Computed values

HfZrO<sub>4</sub> (Pc), Ti atom occupying a Hf lattice site next to a La atom occupying a Zr lattice site, polar orthorhombic phase, Hf and Zr in alternate (001) planes, charge -2, spin 1/2, about C1 symmetry, nucleus: Ti with 7 O at 1.92 to 2.48 Å, part of the defect and with the most spin by hybrid DFT (HSE06) (remark: transition-metal guests' couplings missed their lab check; much of the isotropic part may be the PAW potential's error; the orbital term is left out, and may be large) → ⁴⁷Ti principal hyperfine coupling constant (smallest in magnitude) 18.8 MHz, ⁴⁷Ti principal hyperfine coupling constant (intermediate in magnitude) 41.9 MHz, largest-magnitude principal value of the ⁴⁷Ti hyperfine tensor 80.1 MHz, core spin-polarisation contribution to the ⁴⁷Ti Fermi contact term 61.0 MHz